According to DFT-r2SCAN, an O atom (bonded to 1 In, 1 Ga and 1 Zn; to 2 In, 1 Ga and 1 Zn without the defect; 3.53 Å from the defect) at an O vacancy holding two H (charge 0; as two H on metals; the missing O was bonded to 2 In and 1 Zn; nearest metals In at 2.1 Å, In at 2.5 Å, Zn at 2.5 Å, Zn at 2.6 Å and Zn at 3.7 Å) in amorphous InGaZnO4 of low density (4.75 g/cm³) (remark: such values missed their lab check; a learned potential made the glass) has a ¹⁷O C_Q of 4.26 MHz and an asymmetry parameter η of the electric field gradient tensor of 0.01. According to LAK on r²SCAN geometries, an O atom (bonded to 2 In and 1 Ga; 3.36 Å from the defect) at interstitial H (charge -1; as H on metal; nearest metals In at 2.0 Å, Ga at 2.1 Å, In at 2.2 Å, Ga at 2.6 Å and Ga at 3.0 Å) in amorphous oxide with a metal composition of In:Ga:Zn = 2:2:1 (remark: such values missed their lab check; a learned potential made the glass; usually not the lowest form at this charge) has a ¹⁷O C_Q of 4.14 MHz.